Relaxed structures from a DFT study of Cl on Te's site at the Zn core of the 30° Shockley partial in ZnTe (F-43m)

They can include metastable forms and reference structures, such as a clean host or a free molecule. Learned potentials proposed many of the starting structures, and made any amorphous part.

The defect in the dipole's cell (ClTe287Zn288, net moment 1 μB), relaxed in r2SCAN:
576
Lattice="23.1802 -21.2111 1.0321 21.8721 21.2111 -1.1864 0 0 17.2967" pbc="T T T"
Te 11.876 10.111 -0.564
Zn 14.384 10.987 -0.451
Zn 29.394 11.084 -0.535
Te 29.393 13.703 -0.495
Te 16.928 6.588 -0.391
Te 24.452 6.641 -0.356
Zn 19.42 7.478 -0.355
Zn 26.934 7.538 -0.419
Te 19.41 10.129 -0.382
Te 26.911 10.169 -0.436
Zn 21.907 11.023 -0.379
Te 14.415 13.655 -0.441
Te 21.921 13.669 -0.352
Zn 16.927 14.534 -0.364
Zn 24.421 14.571 -0.385
Zn 24.498 4.011 -0.282
Te 24.459 17.212 -0.309
Zn 19.503 18.091 -0.262
Zn 22.212 0.459 -0.088
Zn 14.737 0.346 -0.001
Te 24.928 -3.958 0.127
Zn 19.9 -3.094 0.108
Te 17.432 -3.984 0.172
Zn 27.478 -3.602 0.21
Te 30.062 -7.501 0.291
Te 32.601 -3.911 0.281
Te 15.01 -7.518 0.355
Zn 32.574 -6.605 0.377
Zn 12.476 -3.077 0.354
Zn 10.02 -6.623 0.589
Te 10.004 -4.019 0.642
Te 40.166 -4.022 0.746
Zn 35.146 -3.051 0.688
Zn 5.091 -3.088 0.811
Te 42.823 -0.463 0.901
Te 5.178 -0.44 0.932
Te 35.226 -0.399 1.049
Zn 40.364 0.447 0.956
Zn 2.732 0.457 1.032
Te 40.546 3.092 1.186
Zn 5.515 3.968 1.282
Zn 35.64 4.077 1.376
Te 35.665 6.696 1.418
Zn 8.107 7.458 1.487
Te 10.689 2.973 1.567
Te 33.146 3.255 1.623
Zn 30.658 7.605 1.598
Te 30.65 10.22 1.611
Zn 13.17 3.899 1.72
Te 13.151 6.573 1.674
Te 28.196 6.659 1.737
Te 15.648 10.119 1.723
Zn 25.657 11.05 1.736
Zn 28.157 14.59 1.685
Zn 28.258 4.034 1.841
Te 20.699 6.613 1.817
Zn 15.65 7.456 1.758
Zn 23.183 7.509 1.809
Te 23.165 10.15 1.782
Zn 18.15 11.003 1.777
Te 18.173 13.658 1.8
Te 25.661 13.686 1.766
Zn 20.677 14.551 1.817
Te 18.285 3.074 1.876
Te 25.797 3.114 1.872
Zn 20.758 3.968 1.9
Te 20.727 17.2 1.893
Zn 23.235 18.107 1.867
Te 30.798 -0.463 2.018
Zn 11.172 0.301 1.982
Te 23.511 -0.465 2.064
Zn 18.499 0.435 2.098
Zn 25.912 0.52 2.122
Te 16.056 -0.47 2.169
Te 26.151 -18.105 2.288
Zn 21.177 -17.217 2.316
Te 21.176 -3.98 2.279
Zn 16.17 -3.104 2.338
Zn 23.651 -3.109 2.304
Zn 33.13 0.722 2.316
Te 21.246 -14.57 2.394
Te 28.753 -14.58 2.409
Zn 23.753 -13.692 2.378
Te 23.771 -11.038 2.402
Zn 26.276 -10.179 2.421
Zn 18.779 -10.145 2.437
Te 18.752 -7.505 2.414
Te 26.265 -7.516 2.388
Zn 21.238 -6.629 2.371
Te 28.763 -4.04 2.42
Zn 31.256 -3.093 2.372
Zn 16.293 -13.656 2.486
Te 31.303 -11.073 2.511
Te 16.287 -11.025 2.516
Zn 28.786 -6.719 2.466
Zn 13.759 -6.643 2.532
Te 13.72 -4.027 2.484
Zn 33.81 -10.195 2.613
Te 33.827 -7.509 2.559
Zn 11.284 -10.138 2.679
Te 11.271 -7.521 2.723
Zn 36.35 -6.668 2.747
Te 36.409 -4.004 2.82
Zn 8.809 -3.098 2.848
Te 6.306 -3.994 2.948
Zn 38.943 -3.13 2.918
Te 8.861 -0.474 3.084
Te 39.134 -0.476 3.106
Zn 6.438 0.479 3.088
Zn 44.067 0.45 3.083
Te 1.475 -0.449 3.18
Zn 36.686 0.427 3.153
Te 6.776 3.108 3.448
Zn 39.33 4 3.363
Te 36.846 3.084 3.474
Zn 9.366 3.917 3.642
Zn 34.424 7.59 3.596
Te 9.352 6.588 3.674
Zn 31.924 4.193 3.778
Te 31.909 6.785 3.754
Zn 11.872 7.437 3.818
Te 11.88 10.122 3.765
Zn 29.395 11.079 3.794
Te 29.393 13.701 3.833
Te 14.509 3.05 3.938
Te 16.932 6.597 3.938
Zn 26.934 7.536 3.906
Te 19.411 10.132 3.944
Te 26.911 10.168 3.889
Zn 14.387 10.993 3.877
Zn 21.907 11.026 3.948
Te 14.415 13.659 3.887
Zn 24.421 14.572 3.94
Te 29.516 3.117 3.973
Zn 16.992 3.943 4.021
Te 24.459 6.619 3.963
Zn 19.424 7.482 3.974
Te 21.921 13.671 3.973
Zn 16.927 14.534 3.966
Te 24.458 17.213 4.013
Te 22.054 3.08 4.068
Zn 24.519 3.98 4.051
Zn 19.502 18.091 4.069
Te 27.203 -0.463 4.216
Zn 22.25 0.443 4.24
Zn 29.646 0.468 4.218
Te 12.358 -0.497 4.311
Te 19.792 -0.454 4.263
Zn 14.79 0.424 4.32
Zn 19.906 -3.096 4.437
Te 22.399 -18.111 4.469
Zn 24.92 -17.221 4.458
Te 24.995 -14.567 4.536
Te 22.497 -7.51 4.536
Zn 24.992 -6.653 4.543
Te 17.441 -3.989 4.5
Te 24.925 -3.995 4.46
Zn 27.399 -3.111 4.502
Te 17.515 -14.57 4.629
Zn 20.012 -13.683 4.565
Zn 27.516 -13.704 4.574
Te 20.021 -11.037 4.593
Te 27.54 -11.038 4.59
Zn 22.518 -10.161 4.564
Te 30.076 -7.522 4.637
Zn 17.495 -6.624 4.581
Te 32.597 -3.895 4.582
Zn 12.458 -3.104 4.636
Zn 30.062 -10.201 4.674
Zn 15.041 -10.143 4.692
Te 15.017 -7.519 4.684
Zn 32.576 -6.589 4.691
Te 12.542 -11.002 4.825
Zn 10.024 -6.641 4.909
Te 10.005 -4.029 4.981
Zn 35.158 -3.113 4.975
Zn 33.138 0.735 5.021
Te 40.166 -4.021 5.082
Zn 5.092 -3.089 5.13
Te 42.822 -0.463 5.24
Te 5.185 -0.442 5.242
Te 35.435 -0.469 5.317
Zn 40.362 0.447 5.297
Zn 10.044 0.301 5.407
Zn 2.737 0.458 5.35
Te 40.544 3.093 5.511
Zn 5.53 3.964 5.622
Zn 35.661 4.077 5.637
Te 35.674 6.695 5.726
Te 10.586 2.965 5.81
Zn 8.116 7.439 5.849
Te 33.181 3.232 5.863
Zn 30.655 7.607 5.937
Te 30.651 10.222 5.947
Te 13.126 6.521 6
Te 15.639 10.102 6.049
Zn 28.148 14.583 6.013
Zn 13.134 3.816 6.054
Zn 28.247 4.021 6.109
Te 20.706 6.607 6.139
Te 28.196 6.654 6.059
Zn 15.625 7.431 6.085
Zn 23.191 7.499 6.126
Te 23.166 10.141 6.104
Zn 18.142 10.993 6.103
Zn 25.655 11.044 6.06
Te 18.171 13.651 6.127
Te 25.655 13.678 6.091
Zn 20.675 14.548 6.142
Te 18.297 3.072 6.204
Te 25.793 3.09 6.212
Zn 20.772 3.962 6.222
Te 20.73 17.198 6.22
Zn 23.239 18.107 6.193
Te 31.063 -0.381 6.325
Te 23.498 -0.454 6.426
Zn 18.513 0.43 6.41
Zn 25.951 0.453 6.386
Te 16.066 -0.463 6.483
Te 26.16 -18.105 6.613
Zn 21.176 -17.216 6.641
Te 21.172 -3.982 6.609
Zn 16.158 -3.102 6.649
Zn 23.646 -3.098 6.604
Te 21.248 -14.568 6.718
Te 28.758 -14.584 6.741
Zn 23.754 -13.686 6.701
Te 23.776 -11.032 6.724
Zn 26.281 -10.162 6.744
Te 18.752 -7.506 6.742
Te 26.276 -7.5 6.71
Zn 21.236 -6.628 6.695
Te 28.745 -3.954 6.659
Zn 31.242 -3.028 6.66
Zn 16.3 -13.656 6.804
Te 16.289 -11.026 6.841
Zn 18.78 -10.145 6.762
Zn 13.756 -6.625 6.847
Zn 28.778 -6.626 6.759
Te 13.705 -4.01 6.8
Te 31.307 -11.086 6.854
Zn 33.806 -10.186 6.938
Te 33.821 -7.501 6.882
Zn 11.284 -10.132 7.005
Te 11.271 -7.515 7.053
Zn 36.345 -6.67 7.077
Te 36.394 -4.003 7.153
Zn 8.769 -3.061 7.153
Zn 38.927 -3.125 7.247
Te 6.288 -4.006 7.273
Te 39.095 -0.465 7.447
Zn 6.478 0.39 7.411
Zn 44.076 0.45 7.412
Te 8.874 -0.508 7.546
Te 1.485 -0.449 7.505
Zn 36.66 0.511 7.495
Zn 39.341 4.009 7.687
Te 6.761 3.055 7.785
Te 36.836 3.133 7.792
Zn 34.431 7.574 7.905
Zn 9.352 3.784 7.988
Zn 31.917 4.095 8.034
Te 9.362 6.506 8.018
Te 31.932 6.712 8.061
Zn 11.859 7.427 8.135
Te 11.875 10.114 8.084
Zn 29.393 11.083 8.123
Zn 26.934 7.532 8.224
Te 26.911 10.165 8.213
Zn 14.383 10.988 8.2
Te 14.411 13.657 8.214
Te 29.393 13.702 8.159
Te 14.496 3.011 8.265
Te 29.499 3.129 8.281
Zn 16.969 3.928 8.335
Te 16.93 6.587 8.258
Te 24.458 6.622 8.29
Zn 19.423 7.475 8.293
Te 19.411 10.127 8.267
Zn 21.907 11.021 8.267
Te 21.921 13.668 8.297
Zn 16.924 14.535 8.288
Zn 24.42 14.571 8.264
Te 24.459 17.212 8.341
Zn 29.719 0.506 8.448
Te 22.055 3.083 8.398
Zn 24.522 3.984 8.363
Zn 19.499 18.092 8.392
Te 12.347 -0.548 8.507
Te 19.774 -0.453 8.598
Te 27.266 -0.441 8.556
Zn 22.23 0.445 8.573
Zn 14.744 0.344 8.65
Te 22.4 -18.11 8.794
Zn 24.92 -17.219 8.779
Te 17.428 -3.984 8.821
Te 24.948 -3.975 8.768
Zn 19.896 -3.096 8.759
Zn 27.437 -3.091 8.79
Te 24.993 -14.564 8.859
Zn 20.018 -13.678 8.889
Zn 27.511 -13.695 8.895
Te 20.027 -11.033 8.917
Te 27.538 -11.031 8.912
Zn 22.524 -10.154 8.887
Te 22.506 -7.503 8.858
Te 30.058 -7.485 8.939
Zn 17.488 -6.62 8.904
Zn 24.999 -6.631 8.859
Te 32.573 -3.893 8.895
Te 17.519 -14.563 8.953
Zn 30.051 -10.164 8.986
Zn 15.037 -10.143 9.012
Te 15.009 -7.516 9.003
Zn 32.566 -6.586 9.014
Zn 12.478 -3.077 9.004
Te 12.54 -11.016 9.144
Zn 10.021 -6.623 9.239
Te 10.005 -4.019 9.292
Zn 35.115 -3.136 9.306
Te 40.16 -4.018 9.404
Zn 5.091 -3.087 9.461
Te 35.372 -0.455 9.632
Te 42.813 -0.461 9.563
Te 5.177 -0.44 9.582
Zn 40.352 0.449 9.625
Zn 2.73 0.457 9.685
Te 40.541 3.094 9.838
Zn 5.514 3.97 9.931
Zn 35.69 4.096 9.984
Te 35.675 6.708 10.055
Zn 8.105 7.463 10.135
Zn 33.175 0.737 10.158
Te 10.69 2.973 10.216
Te 33.177 3.292 10.223
Zn 30.672 7.579 10.238
Te 13.152 6.574 10.322
Te 30.657 10.199 10.261
Zn 28.157 14.589 10.336
Zn 13.171 3.899 10.367
Zn 28.242 4.026 10.434
Te 28.201 6.654 10.379
Zn 15.651 7.457 10.405
Zn 23.186 7.507 10.446
Te 15.648 10.121 10.373
Te 23.166 10.147 10.427
Zn 18.15 11.004 10.424
Zn 25.657 11.049 10.381
Te 25.662 13.685 10.414
Te 18.289 3.072 10.525
Te 25.793 3.093 10.535
Zn 20.764 3.963 10.541
Te 20.702 6.609 10.464
Te 18.172 13.659 10.45
Zn 20.677 14.551 10.465
Te 20.725 17.2 10.543
Zn 23.234 18.108 10.517
Zn 11.173 0.301 10.63
Te 23.522 -0.449 10.745
Te 30.961 -0.436 10.698
Zn 25.982 0.458 10.703
Te 16.064 -0.47 10.821
Zn 18.51 0.432 10.75
Te 26.15 -18.104 10.938
Te 21.177 -3.978 10.927
Zn 23.653 -3.094 10.9
Zn 21.177 -17.215 10.967
Te 21.247 -14.568 11.043
Zn 23.755 -13.686 11.026
Te 23.775 -11.031 11.049
Te 26.273 -7.501 11.031
Zn 21.24 -6.624 11.012
Te 28.736 -3.958 10.989
Zn 16.171 -3.105 10.989
Zn 31.252 -3.103 11.016
Te 28.752 -14.577 11.058
Zn 16.306 -13.65 11.128
Zn 26.281 -10.163 11.068
Zn 18.782 -10.142 11.084
Te 18.754 -7.503 11.062
Zn 28.775 -6.632 11.084
Te 13.722 -4.029 11.134
Te 31.3 -11.067 11.158
Te 16.29 -11.021 11.163
Te 33.818 -7.501 11.203
Zn 13.759 -6.645 11.181
Zn 33.807 -10.188 11.259
Zn 11.286 -10.144 11.325
Te 11.271 -7.526 11.372
Zn 36.341 -6.667 11.401
Te 36.385 -3.996 11.477
Zn 8.81 -3.098 11.497
Te 6.307 -3.994 11.598
Zn 38.923 -3.128 11.571
Te 8.863 -0.474 11.732
Zn 6.44 0.48 11.736
Zn 44.06 0.451 11.741
Te 39.077 -0.466 11.775
Te 1.468 -0.448 11.832
Zn 36.642 0.499 11.829
Zn 39.342 4.008 12.016
Te 6.777 3.109 12.095
Te 36.833 3.123 12.131
Zn 34.434 7.58 12.241
Zn 9.367 3.918 12.289
Te 9.353 6.59 12.321
Zn 31.899 4.13 12.41
Te 31.928 6.734 12.397
Te 11.88 10.125 12.41
Zn 29.401 11.072 12.439
Zn 11.873 7.44 12.464
Zn 26.937 7.539 12.542
Te 26.913 10.169 12.534
Zn 14.386 10.998 12.526
Te 14.41 13.667 12.54
Te 29.395 13.695 12.481
Te 14.509 3.05 12.585
Te 29.492 3.132 12.612
Te 16.933 6.597 12.585
Te 24.458 6.634 12.61
Zn 19.425 7.483 12.617
Te 19.412 10.132 12.59
Zn 21.908 11.025 12.591
Te 21.922 13.67 12.619
Zn 16.924 14.538 12.613
Zn 24.421 14.571 12.586
Te 22.055 3.085 12.721
Zn 16.992 3.943 12.665
Zn 24.511 4 12.668
Te 24.46 17.212 12.659
Zn 19.497 18.093 12.716
Zn 29.686 0.515 12.828
Te 19.804 -0.451 12.925
Te 27.248 -0.441 12.927
Zn 22.265 0.449 12.895
Te 12.358 -0.498 12.96
Zn 14.789 0.424 12.966
Te 22.396 -18.11 13.121
Zn 24.918 -17.219 13.107
Te 24.937 -3.984 13.08
Zn 19.913 -3.094 13.082
Zn 27.41 -3.095 13.104
Te 24.994 -14.564 13.185
Zn 20.015 -13.678 13.214
Zn 27.515 -13.7 13.222
Te 20.024 -11.032 13.241
Te 27.538 -11.034 13.238
Zn 22.521 -10.156 13.21
Te 22.502 -7.504 13.181
Zn 17.497 -6.624 13.228
Zn 24.997 -6.643 13.18
Te 17.446 -3.988 13.151
Te 32.578 -3.908 13.243
Te 17.514 -14.564 13.28
Zn 30.056 -10.186 13.315
Zn 15.041 -10.147 13.339
Te 15.018 -7.522 13.333
Te 30.061 -7.5 13.261
Zn 32.57 -6.605 13.345
Zn 12.459 -3.106 13.285
Te 12.542 -11.012 13.472
Zn 10.025 -6.643 13.557
Te 10.006 -4.032 13.63
Zn 35.123 -3.129 13.642
Te 40.157 -4.015 13.73
Zn 5.092 -3.087 13.777
Te 42.796 -0.46 13.891
Te 5.187 -0.441 13.888
Te 35.328 -0.448 13.976
Zn 40.329 0.448 13.963
Zn 2.74 0.459 13.996
Zn 10.044 0.301 14.054
Te 40.535 3.093 14.167
Zn 5.531 3.965 14.269
Zn 35.683 4.086 14.328
Te 35.669 6.7 14.386
Te 10.586 2.965 14.457
Zn 8.116 7.441 14.493
Zn 33.128 0.731 14.563
Te 33.162 3.286 14.572
Te 13.126 6.522 14.647
Zn 30.673 7.59 14.582
Te 30.658 10.208 14.59
Zn 13.133 3.817 14.7
Te 28.199 6.673 14.705
Zn 15.625 7.432 14.731
Te 15.64 10.102 14.694
Zn 18.143 10.994 14.749
Zn 25.655 11.044 14.706
Te 25.656 13.679 14.737
Zn 28.148 14.583 14.657
Zn 28.244 4.053 14.76
Te 20.703 6.614 14.787
Zn 23.186 7.509 14.771
Te 23.165 10.148 14.752
Te 18.172 13.651 14.771
Zn 20.677 14.547 14.788
Zn 23.24 18.106 14.838
Te 18.294 3.075 14.851
Te 25.785 3.148 14.862
Zn 20.765 3.971 14.863
Te 20.731 17.197 14.863
Zn 25.948 0.547 14.991
Te 16.061 -0.463 15.131
Te 30.899 -0.456 15.053
Te 23.542 -0.444 15.101
Zn 18.505 0.434 15.054
Zn 23.665 -3.091 15.206
Te 26.161 -18.104 15.26
Zn 21.172 -17.215 15.292
Zn 23.752 -13.687 15.35
Zn 21.243 -6.622 15.338
Te 21.19 -3.972 15.258
Te 28.753 -3.958 15.292
Zn 16.159 -3.103 15.297
Te 21.244 -14.568 15.368
Te 28.759 -14.583 15.388
Te 23.774 -11.031 15.372
Zn 26.28 -10.165 15.394
Zn 18.782 -10.142 15.41
Te 18.757 -7.501 15.39
Te 26.272 -7.498 15.357
Zn 28.783 -6.658 15.404
Te 13.707 -4.011 15.449
Zn 31.285 -3.116 15.38
Zn 16.301 -13.653 15.458
Te 31.305 -11.082 15.492
Te 16.29 -11.024 15.491
Te 33.821 -7.505 15.533
Zn 13.757 -6.627 15.495
Zn 33.807 -10.191 15.587
Zn 11.287 -10.136 15.654
Te 11.272 -7.519 15.701
Zn 36.341 -6.656 15.73
Te 36.38 -3.984 15.816
Zn 8.769 -3.061 15.8
Te 6.288 -4.006 15.919
Zn 38.919 -3.121 15.896
Te 39.042 -0.46 16.106
Te 1.487 -0.45 16.147
Zn 6.478 0.391 16.058
Zn 44.079 0.45 16.051
Te 8.873 -0.508 16.192
Zn 36.589 0.495 16.218
Zn 39.33 4.006 16.345
Te 6.761 3.056 16.433
Te 36.822 3.125 16.474
Zn 9.352 3.784 16.635
Zn 34.42 7.567 16.575
Te 9.362 6.507 16.663
Te 31.916 6.707 16.73
Zn 31.891 4.088 16.778
Zn 11.86 7.425 16.783
Te 14.493 3.012 16.912
Te 29.45 3.131 16.941
Te 22.045 3.092 17.046
Zn 16.965 3.931 16.982
Te 12.342 -0.548 17.153
Te 19.767 -0.452 17.241
Cl 27.206 -0.162 17.151
Zn 29.607 0.533 17.154
Te 22.401 -18.111 17.439
Zn 24.921 -17.22 17.425
Te 24.993 -14.566 17.507
Zn 20.014 -13.679 17.54
Zn 27.511 -13.7 17.542
Zn 22.524 -10.158 17.536
Te 22.504 -7.502 17.507
Zn 24.996 -6.645 17.512
Te 17.513 -14.565 17.606
Te 20.026 -11.032 17.566
Te 27.537 -11.035 17.56
Zn 30.054 -10.18 17.632
Zn 17.489 -6.621 17.552
Zn 15.034 -10.146 17.663
Te 12.537 -11.021 17.796
